DFT results

Compound & Space group & Method & Remark & ΔH_mix from the Cmce end members P and As [meV/atom] \\
\hline
AsP & Cmc21 & LDA & doubtful: it includes the strain energy of another functional's geometry & 43.36 \\